Computed values

When monoclinic Cd3Te2Se (Cc) is calculated with AMSET without the carriers' screening of phonons (r2SCAN's bands fitted to HSE06's, with spin-orbit coupling), the ratio of POP to total scattering rate for electrons in the pristine crystal at T = 600 K is 96 %, the AMSET peak σS² along the most favourable axis divided by σS² along the least favourable axis at equal n-type doping and 600 K is 1.0, the AMSET power factor at 600 K and optimal electron doping along the most favourable axis is 4.3 μW/(cm K²), the AMSET n-type conductivity at 600 K for n = 10¹⁹ cm⁻³ is 248 S/cm and the AMSET-calculated mobility at 600 K for an electron concentration of 10¹⁹ cm⁻³ is 155 cm²/Vs.
We ran DFT-r2SCAN on BaZr2O5 (C2/m) and found that its lattice thermal conductivity along the most conductive direction at 300 K (BTE, r2SCAN) is 2.36 W/mK.
We ran DD-r2SCANH with spin-orbit coupling on monoclinic Ag2In2SeS3 (C2) and found that its DD-r2SCANH minimum direct gap minus fundamental gap is 0.00 eV.
We ran DFT-HSE06 on monoclinic LaYO2(O2) (P21/m) and found that its calculated E_gap is 5.42 eV.
We ran r2SCANh on B20 ruthenium monosilicide and found that its V/N is 12.9 Å3/atom.
When PtCu7 (Fm-3m) is calculated with the Boltzmann equation for a metal (on r2SCAN's electron-phonon coupling, with PBEsol's spin-orbit correction), the electronic mean free path ℓ at T = 300 K from r²SCAN, with any spin–orbit coupling correction included is 35.1 nm, the phonon-limited electrical resistivity at 300 K (r2SCAN, including any spin-orbit correction) is 3.58 uOhm cm, the line resistivity at 8 nm linewidth and 300 K (square cross-section, r2SCAN with any spin-orbit coupling correction) is 18.2 uOhm cm, the electron momentum relaxation time at 300 K (Drude model) is 40.1 fs, the maximum-to-minimum directional resistivity ratio from r2SCAN with any spin-orbit coupling correction is 1.00 and the ρ_ph(300 K) along the best-conducting direction (r2SCAN, SOC-corrected where applicable) is 3.58 uOhm cm.
We ran r2SCAN+rVV10 on rhombohedral Bi3Sb (R3m) and found that its V/N is 34.3 Å3/atom.
We ran r2SCAN+rVV10 on cubic Cu(NH3)Cl (I213) and found that its net magnetization is 0.00 μ_B/atom.